Formula & Symmetry & System & Theory & Remark & Result \\
\hline
NbWPd2Si2 & P21/m, #11 & (010) surface, d_slab = 3.7 Å & vdW-DF-cx & - & DOS within ~0.2 eV of EF 0.716 states/eV per atom \\
Ni3Se4O10Cl2 & C2/m & Sb substituting for Se, 1 in 8 & HSE03 & not the ground state & calculated max. energy gap near EF 2.599 eV; calculated E_LUMO − E_HOMO 1.287 eV; net spin magnetization integrated over the cell 11 μ_B; maximum local spin moment 1.744 μ_B \\
LiZrPtGa & F-43m & - & r²SCAN & doubtful & directionally averaged hole effective mass (harmonic mean) 0.717 m_e \\
Cs3RbLi2Sb2 & Pm & - & HSE06 & - & 50th-percentile optical transition energy 3.317 eV \\